DFT results

At the ωB97M-V//ωB97X-D3(BJ) level, the gas-phase dissociation Si(nPr)F3⁻ → Si(nPr)F2 + F⁻ (remark: not checked against measurements; the ion is at best metastable; a dipole-bound anion wouldn't show in this basis) shows a dissociation energy D_0 of 2.83 eV.

According to PBEsol, monoclinic (P21/c) HfO2 with Ce on 6.25% of the cation sites (clamped to the polar phase's (111) plane at -2% biaxial strain, in its own lowest orientation, one quasi-random Hf30Ce2O64 cell) (remark: not checked against measurements; the monoclinic phase is strongly distorted) has a shortest axis of the pseudocubic unit cell of 5.039 Å, a length of the middle pseudocubic axis of 5.161 Å and a pseudocubic long-axis length of 5.354 Å.

According to transition-state theory on HSE06-D3(BJ)//r²SCAN+rVV10, the reaction Ru(tmm)(CO)3 → Ru(tmm)(CO)2* + CO (Ru(tmm)(CO)3 = tricarbonyl(trimethylenemethane)ruthenium) at a full inhibitor layer of bis(dimethylamino)dimethylsilane (bound by SiMe2(NMe2)2 + H* → SiC4H12N* + C2H7N; 2.3 per nm²) on hydroxylated monoclinic ZrO2(-111), with 4.5 bridging OH per nm² (1.33 nm² cell, gas at 10 Pa) (remark: not checked against measurements; from a constrained structure, not a true saddle; the reference layer relaxed to a lower form; with estimated vibrations) has a common logarithm of the forward reaction rate coefficient (per second, from the adsorbed state) at 250 °C of -45.4.

At the ωB97M-V//r²SCAN+rVV10 level, the reaction C2H5O* → C2H4 + OH* at a full inhibitor layer of ethanol (bound by EtOH + OH* → C2H5O* + H2O; 3.4 per nm²) on amorphous MoO₃ slab with a surface OH density of 4.1 per nm², modeling the native oxide on molybdenum (supercell area of 1.46 nm²) (remark: r2SCAN+rVV10 missed its lab check on layers' densities and losses; from a constrained structure, not a true saddle; one patch of a glass that a learned potential made) shows an activation energy Ea of 1.83 eV.

At the r²SCAN level, an O atom (bonded to 2 In and 1 Zn; 3.52 Å from the defect) at interstitial H (charge -1; as a hydroxyl; nearest metals Zn at 2.5 Å, Zn at 2.5 Å, In at 2.5 Å, Zn at 2.6 Å and Zn at 2.8 Å) in amorphous In-Zn oxide (In:Zn = 1:2) (remark: such values missed their lab check; a learned potential made the glass; metals trap two of the electrons, and in HSE06 such forms are almost never as stable as charge +1) shows a NQCC C_Q for ¹⁷O of 4.50 MHz and an asymmetry parameter η of the electric field gradient tensor of 0.32.

At the r²SCAN on HSE06 geometries level, the complex formed by a substitutional O impurity at the N site and a substitutional Mg impurity at the Si site (O_N–Mg_Si) in β-Si₃N₄ (charge 0, spin 1/2, on the N site with 3 Si at a mean 1.74 Å, about C1 symmetry, nucleus: O with 2 Si at 1.68 to 1.70 Å and 1 Mg at 1.96 Å, part of the defect, 3.2 Å from the atom with the most spin) shows a CQ(¹⁷O) of -5.19 MHz and a net spin within the atom's Voronoi cell of 0.000 electrons.

At the ωB97X-D3(BJ) level, gaseous C2F3I⁻ (doublet, anion of: trifluoroiodoethylene) shows a smallest carbon-fluorine bond distance of 1.338 Å, a max. C-F bond distance of 1.363 Å, a d(C–C) of 1.318 Å and a carbon–iodine bond length of 2.680 Å.

According to r²SCAN+rVV10 + SOC, sulfur substituting for tin in a free-standing black-phosphorus-like puckered SnS monolayer (remark: the same atoms are lower as another defect; one charge is never the lowest in HSE06 (negative U); such values missed their lab check) has a transition level ε(1+/0) measured from the VBM of -0.04 eV, a transition level ε(1+/0) measured down from the CBM of 1.82 eV, an ε(+1/0) vs. vacuum of -5.00 eV, a transition level ε(0/1-) measured from the VBM of 0.75 eV, a transition level ε(0/1-) measured down from the CBM of 1.04 eV and an ε(0/-1) vs. vacuum of -4.22 eV.

According to a mean-field microkinetic model on r²SCAN+rVV10//rev-vdW-DF2 (worse than guessing on published processes), thermal ALD of RhSi on Si-terminated MnP-type RhSi(011) (axes b < a < c) from [RhCl(CO)2]2, then SiHCl3, then H2 (doses: 10 Pa for 2 s then 100 Pa for 10 s then 100 Pa for 10 s, with 5 s purges) (remark: this model missed its lab check; growth from the precursor alone may be false; the model has no sink for the precursor's carbon, so any that stays limits growth; saturation is unsure, as dense layers rebuild the surface; no growth of RhSi, with solid C favoured; that may be false, as this functional puts deposition too far uphill; not yet steady) has a net number of Rh atoms deposited per unit area per cycle at 100 °C of 0.012 atoms/nm² and a net number of Si atoms deposited per unit area per cycle at 100 °C of 0.015 atoms/nm².

At the HSE06 on r²SCAN geometries level, an O atom (bonded to 3 In and 1 Ga; 2.87 Å from the defect) at interstitial H (charge -1; as H on metal; nearest metals In at 1.8 Å, In at 2.2 Å, Ga at 2.3 Å, In at 2.6 Å and Ga at 3.5 Å) in amorphous oxide of In and Ga in the atomic ratio 2:1 (remark: such values missed their lab check; a learned potential made the glass; usually not the lowest form at this charge) shows a NQCC C_Q for ¹⁷O of 3.42 MHz.

At the r²SCAN level, an In atom (bonded to 6 O; 3.93 Å from the defect) at an O vacancy holding one H (charge +1; as H on metal; the missing O was bonded to 3 In and 1 Zn; nearest metals Zn at 1.9 Å, In at 2.0 Å, In at 2.4 Å, In at 2.4 Å and Ga at 3.5 Å) in amorphous InGaZnO₄ (remark: not checked against measurements; a learned potential made the glass; without the cell's charged background, about 0.2 eV higher per unit of positive charge; with the core hole its sign may differ) shows an In 1s binding energy shift without final-state effects, relative to the In average in the defect-free film of 0.39 eV and an initial-state In 1s core-level binding energy shift relative to the same atom in the defect-free structure of 0.34 eV.

At the PBEsol level, polar orthorhombic (Pca21) Hf0.5Zr0.5O2 with Gd on 6.25% of the cation sites and F on 3.12% of the anion sites (stress-free, one quasi-random Hf15Zr15Gd2O62F2 cell, single domain, axis 1 the long one and 3 along the polarization as counted from fluorite) (remark: not checked against measurements) shows an elastic stiffness C44 of 83 GPa, an elastic stiffness C55 of 82 GPa and an elastic stiffness C66 of 118 GPa.

At the harmonic transition-state theory on RPBE//rev-vdW-DF2 level, the reaction Ru(cymene)* → Ru(cyclo[C(CH(CH3)2)CHCHC(CH2)CHCH])* + H* on Ru(0001) (cymene: p-cymene) shows a log10 of the forward rate constant in s⁻¹ at 200 °C of 3.1, a log10 of the forward rate constant in s⁻¹ at 300 °C of 4.8, a log10 of the forward rate constant in s⁻¹ at 400 °C of 6.0 and a log10 of the site-normalized backward rate constant in s⁻¹ at unit coverages, 300 °C of 9.2.

According to HSE06 on r²SCAN geometries, an O atom (bonded to 2 In and 1 Zn at 1.86 to 2.07 Å) in amorphous In-Ga-Zn oxide (In:Ga:Zn = 5:1:3) (defect-free, quenched sample 4) (remark: such values missed their lab check; a learned potential made the glass) has a NQCC C_Q for ¹⁷O of 4.27 MHz.

At the PBE0-D3(BJ)//ωB97X-D3(BJ) level, the gas-phase dissociative ionization e⁻ + SnMe(OH)3 → Sn(OH)3 + CH3⁺ + 2 e⁻ (remark: not checked against measurements) shows a minimum energy thermochemically required for the reaction at 0 K of 12.82 eV.

At the scalar-relativistic LDA level, a neutral Sn atom interacting with a neutral Ir atom in vacuum (lowest state found, referenced to the free atoms) (remark: not checked against measurements; lacks spin-orbit coupling, which matters here) shows an interaction energy at a separation of 1.8 Å of 2.730 eV, an interaction energy at a separation of 2 Å of -3.171 eV and an interaction energy at a separation of 2.2 Å of -5.238 eV.

At the RPBE level, interstitial C at the coincidence interface of B20 CoSi(001) with Ti(0001) (areal solute density 1/1.15 nm⁻², commensurate 6:15 surface cells, θ = 0°, ε(Ti) = 3.4%, -0.5%) (remark: not checked against measurements; an idealized interface, with no sites tried inside the Ti; the partner has distorted; the interface was relaxed in a higher electronic state) shows a segregation energy of the most favorable segregation site, with respect to an interstitial site in bulk CoSi (negative for binding) of -4.93 eV.

At the r²SCAN level, Al on the N site (Al_N) in 2H-AlN (ground-state structure at each charge state q) (remark: not checked against measurements) shows a charge-state -1 relaxation volume, Fermi level pinned to the valence band edge of 22.2 Å³, a relaxation volume of the defect with charge -1, electron chemical potential at the CBM of 15.5 Å³, a sensitivity of the defect formation energy to biaxial tensile strain in the (001) plane, charge state -1, electron chemical potential at the VBM of -512 meV/%, a strain sensitivity of the defect formation energy under [100] uniaxial tensile stress, signed minimum over orientations (q = -1, Fermi level at VBM) of -199 meV/% and a maximum strain derivative of the defect formation energy over orientations, uniaxial tension along [100], charge state -1, Fermi level at the VBM of -150 meV/%.

According to r²SCAN+rVV10, the etch step *Hf + *OH + HF(g) + HF(g) → *Hf-F + HF(g) + H2O(g) (HF turning OH into H2O, with a second HF as the proton's relay) on hydroxylated m-HfO₂(1̄11) (2.3 terminal OH/nm², 2.3 bridging OH/nm², 2.3 H₂O/nm²) (cell area 1.31 nm²) (remark: not checked against measurements; a barrierless path may exist; a better way to the gas may need less; a higher saddle may lie on the way; a lower path may exist; the saddle covers only a later part of the step) has an overall barrier including desorption (largest rise from any state to a later one) of 2.19 eV.

According to r²SCAN, an O atom (bonded to 2 In and 1 Ga; 3.11 Å from the defect) at an O vacancy (charge +2; the missing O was bonded to 2 In and 1 Ga; nearest metals In at 2.4 Å, In at 2.5 Å, Ga at 3.0 Å, In at 3.2 Å and Ga at 3.4 Å) in amorphous In-Ga oxide (In:Ga = 3:1) (remark: such values missed their lab check; a learned potential made the glass) has a NQCC C_Q for ¹⁷O of 4.09 MHz and an asymmetry parameter η of the electric field gradient tensor of 0.63.

At the HSE06 level, a threefold-coordinated Ga atom with one dangling bond and three N neighbours, near the interface between Si₃N₄ and the polar faces of GaN (0.6 Å into the GaN from interface 1, the Ga face, (0001), of GaN against Si3N4, total charge 0, reaction: Ga-H → bare Ga + H on a nearby anion) (remark: one path at one site in one model; a route with other bond changes is lower; not checked against measurements) shows a forward energy barrier of 2.62 eV and an activation energy of the reverse reaction of 1.35 eV.

According to r²SCAN-D4/SMD//B3LYP-D4, the aqueous cleavage of the Si-O bond of SiF2-O in the ring SiF2O(SiH2O)4 (a cluster model of SiO2) by HF2⁻ (3 added explicit waters, c(etchant) = 1 mol/L, along the associative path) (remark: this method missed its lab check; in ωB97M-V/SMD it lies below a neighboring minimum, so is no barrier from that side) has a G_rel of the 3rd TS (H transfer, T = 25 °C, zero at separated reactants) of -23.9 kJ mol⁻¹.

According to r²SCAN, a Ti atom (bonded to 5 N at 2.00 to 2.12 Å and 1 O at 2.18 Å; bonded to the added O; 2.1 Å into the electrode from the electrode's outer plane) at O on N's site (4.2 Å into the electrode from the electrode's outer plane) in a stack of MIM structure with a monoclinic HfO₂(010) dielectric, TiN(001) electrodes and 3.7 × 10¹⁴ cm⁻² of excess O (remark: one small model of the interface) has a ground-state atoms-in-molecules (AIM) charge on Ti of 1.88 e.

At the r²SCAN ΔSCF level, an O atom (neighbours Ga at 1.85 Å (which has 4 O), Ga at 1.92 Å (4 O), Ga at 1.96 Å (5 O); 2.21 Å from the defect) at an O vacancy (charge +2; the missing O was bonded to 3 Ga; nearest metals Ga at 2.0 Å, Ga at 2.2 Å, Ga at 2.4 Å, Zn at 3.1 Å and Ga at 3.1 Å) in amorphous Ga-Zn oxide (Ga:Zn = 2:1) (remark: not checked against measurements; a learned potential made the glass; without the cell's charged background, about 0.2 eV higher per unit of positive charge) shows an O 1s chemical shift in binding energy, referenced to the average of all O sites in the defect-free film of 1.05 eV.